Within r²SCAN, ordered In0.8Al0.2P0.2As0.8 (space group Imm2, #44) (pressurized to 1.5 GPa) is found to have a lowest optical-branch frequency at the BZ center (negative for an imaginary mode) of 46.17 cm^-1.
SnZnS2 (space group R3m, #160) was studied in r²SCAN+rVV10, where its ΔH_f equals -0.6 eV/atom.
Ni2AgZn (space group P4/mmm, #123) (pressurized to 6 GPa) was studied in r²SCAN, where its lowest optical-branch frequency at the BZ center (negative for an imaginary mode) equals 142.2 cm^-1.
ScAl2 (space group P6/mmm, #191) was studied in GGA-PBEsol, where its average volume per atom equals 18 A^3/atom.
KNa2PO3S (space group Cm, #8) (biaxial ε_∥ = -1.5%, (001) plane) was studied in MACE-MPA-0 (machine-learned potential), where its average volume per atom equals 17 A^3/atom.
Within HISS, BaYSe2F (space group P4/mmm, #123) (biaxial ε_∥ = -1%, (001) plane) is found to have a computed E_g (direct) of 3.119 eV.
Within rVV10, Sr2HgI4 (space group R-3m, #166) (same cell size and shape as Ca2HgI4) (remark: without LO-TO splitting) is found to have a highest phonon wavenumber at q = 0 (without LO–TO splitting) of 176 cm^-1.
ZrNi2Cu (space group I4/mmm, #139) was studied in r²SCAN, where its resistivity–mean free path product in the basal plane equals 13.38 10⁻¹⁶ Ω m² and its product of resistivity and electron mean free path along the c direction equals 12.80 10⁻¹⁶ Ω m².
Within r²SCAN+D4, KZn2AlO4 (space group I-42m, #121) is found to have a ΔH_f of -2.2 eV/atom.
CaTaIr (space group P4/nmm) was studied in r²SCAN, where its electron-phonon resistivity at 300 K equals 17 μΩ-cm.
Within r²SCAN, CuPbGeAs3 (space group P1, #1) is found to have a N(E) within ~0.4 eV of E_F of 0.176 states/eV per atom, a highest Γ-point phonon frequency of the simulation cell of 253.7 cm^-1 and a CuGe2As3–CuPb2As3 mixing energy (Cc endmembers as reference) of 8.763 meV atom⁻¹.
Within r²SCAN, BaSr2CdTe4 (space group P2/m) is found to have a lowest optical-branch frequency at the BZ center (negative for an imaginary mode) of -39.58 cm^-1.